Calculations on a missing O atom near the interface of SiO2 with 4H-SiC(1-100) (within a-SiO2, 3.2 Å beyond interface 2, first shell of 2 Si) with TASK (remark: one site in one model; a metastable level in HSE06; not converged with the cell's size; the same calculation in HSE06 missed its lab check) yield a position of the +2/+1 charge transition level relative to the valence-band maximum of 4H-SiC of 0.15 eV. Calculations on a Si dangling bond (backed by three C) with N in place of the Si near the interface of Al2O3 on 4H-SiC(0001) (d = 0.9 Å into 4H-SiC, interface 1: Al2O3/Si-face 4H-SiC(0001)) with HISS (remark: one site in one model; the same calculation in HSE06 missed its lab check) yield a position of the +1/0 charge transition level relative to the valence-band maximum of 4H-SiC of 1.06 eV and a position of the 0/-2 charge transition level relative to the valence-band maximum of 4H-SiC of 3.46 eV.